Calculated properties

compound; symmetry; functional; remark; net spin moment [Bohr magnetons per atom]
NaHfSe2; P63/mmc; r2SCAN+rVV10; the magnetic order is undecided; 0.2
KSrPd₂H₄; P4/mmm, no. 123; r2SCAN meta-GGA; -; 0.0
BaW₂P₂; Amm2, no. 38; r2SCAN meta-GGA; -; 0.0
Li2FeF5; Cm; r2SCAN+U; -; 0.0
YZrGe₂; Amm2, no. 38; GGA-PBE; -; 0.0
KMgH3; Pm-3m; r2SCAN meta-GGA; -; 0.0
Sc3AuBe3Si2; P-62m; r2SCAN meta-GGA; -; 0.0
Li6BeGeSi; P-6m2; r2SCAN meta-GGA; -; 0.0
Ca2Ga2As; R-3m; r2SCAN meta-GGA; -; 0.0
Zr₃Nb₂Si₃C; Ama2, no. 40; r2SCAN meta-GGA; -; 0.0
Cs₆PtTe₂; P6̄2m, no. 189; r2SCAN+rVV10; -; 0.0
ScAu₄; P2₁/m, no. 11; r2SCAN meta-GGA; -; 0.0
Bi2I5Cl; Cm; r2SCAN+rVV10; -; 0.0
CuPtO₂; Pmmm, no. 47; r2SCAN meta-GGA; -; 0.0
Ti₇InH₂; P6̄m2, no. 187; GGA-PBEsol; -; 0.0
ZrRuH₃; Pm3̄m, no. 221; r2SCAN meta-GGA; the magnetic order is undecided; 0.0